Simulation summary

We ran LAK on r²SCAN geometries on an O atom (neighbours Ga at 1.93 Å (which has 4 O), Zn at 1.94 Å (4 O), Ga at 2.16 Å (4 O), In at 2.17 Å (5 O); 2.1 Å from the defect) at an O vacancy (charge +1; the missing O was bonded to 1 Ga and 2 Zn; nearest metals Zn at 1.8 Å, Ga at 1.8 Å, Zn at 2.3 Å, Zn at 2.6 Å and Zn at 3.2 Å) in amorphous InGaZnO4 (remark: not checked against measurements; a learned potential made the glass; it may ionize in a larger cell; this form is never the stable one in HSE06) and found that its A_iso(¹⁷O) is -64.3 MHz, its ¹⁷O hyperfine tensor eigenvalue closest to zero is -55.0 MHz, its ¹⁷O hyperfine tensor eigenvalue of second-largest magnitude is -55.2 MHz and its largest-magnitude principal component of the oxygen-17 hyperfine interaction is -82.7 MHz.
We ran LAK on r²SCAN geometries on an O atom (neighbours Ga at 1.88 Å (which has 3 O), Zn at 2.04 Å (4 O), Zn at 2.10 Å (4 O), Zn at 2.16 Å (5 O); 3.1 Å from the defect) at an O vacancy (charge +1; the missing O was bonded to 1 Ga and 2 Zn; nearest metals Zn at 1.7 Å, Ga at 1.7 Å, Zn at 2.3 Å, Zn at 2.6 Å and Ga at 3.3 Å) in amorphous 1:3:6 indium-gallium-zinc oxide (remark: not checked against measurements; a learned potential made the glass; this form is never the stable one in HSE06) and found that its A_iso(¹⁷O) is -34.5 MHz, its ¹⁷O hyperfine tensor eigenvalue closest to zero is -21.8 MHz, its ¹⁷O hyperfine tensor eigenvalue of second-largest magnitude is -22.2 MHz and its largest-magnitude principal component of the oxygen-17 hyperfine interaction is -59.4 MHz.
When an O atom (neighbours Zn at 1.88 Å (which has 3 O), Zn at 1.95 Å (4 O), In at 2.17 Å (6 O); H at 2.28 Å; 2.28 Å from the defect) with the most spin in its sphere at interstitial H (charge 0; as H on metal; nearest metals Zn at 1.7 Å, Zn at 2.0 Å, Ga at 2.6 Å, Ga at 3.3 Å and In at 3.3 Å) in amorphous 1:1:2 indium-gallium-zinc oxide is calculated with LAK on r²SCAN geometries (remark: a learned potential made the glass; the structure isn't a minimum in HSE06; this form is never the stable one in HSE06), the A_iso(¹⁷O) is -50.0 MHz, the ¹⁷O hyperfine tensor eigenvalue closest to zero is 0.0 MHz, the ¹⁷O hyperfine tensor eigenvalue of second-largest magnitude is 0.0 MHz and the largest-magnitude principal component of the oxygen-17 hyperfine interaction is -149 MHz.
When an O atom (neighbours Ga at 1.82 Å (which has 4 O), Ga at 1.87 Å (4 O), Ga at 2.00 Å (4 O); 2.22 Å from the defect) at an O vacancy (charge +1; the missing O was bonded to 2 Ga and 1 Zn; nearest metals Ga at 1.8 Å, Ga at 2.1 Å, Zn at 2.4 Å, Ga at 2.8 Å and Ga at 3.2 Å) in a-GaZnO (Ga:Zn = 5:1) is calculated with LAK on r²SCAN geometries (remark: not checked against measurements; a learned potential made the glass; this form is never the stable one in HSE06), the A_iso(¹⁷O) is -105 MHz, the ¹⁷O hyperfine tensor eigenvalue closest to zero is -93.0 MHz, the ¹⁷O hyperfine tensor eigenvalue of second-largest magnitude is -93.0 MHz and the largest-magnitude principal component of the oxygen-17 hyperfine interaction is -127 MHz.